DFT results

Compound & Case & Method & Remark & Segregation energy, E_seg, with the solute at an interstitial site in bulk WSi₂ as reference (negative for attraction) [eV] \\
\hline
interstitial boron at the coincidence boundary between the (110) face of tetragonal WSi₂ and the Ti-terminated TiN(111) surface & most stable interstitial site, 0.71 nm² per solute atom, 4:9 coincidence of surface unit cells, 0.2° in-plane rotation, strain in TiN of 1.2% and 0.4% & r2SCAN & not checked against measurements; an idealized interface, with no sites tried inside the TiN & -2.19 \\